When the etch step CCl4(g) → CCl3 (on 2 Rh) + Cl (on 3 Rh), where the CCl3 is held only through its Cl, with no bond from its C to the surface (CCl4 breaking its C-Cl bond) on clean (111) surface of rhodium (0.99 nm^2 surface supercell) is calculated with r2SCAN+rVV10 (remark: r2SCAN+rVV10's magnetism here may be an artefact), the Cl-C separation at the saddle point (bond broken in the reaction) is 2.20 Å and the lower limit of the imaginary vibrational frequency at the transition state is 190 cm⁻¹.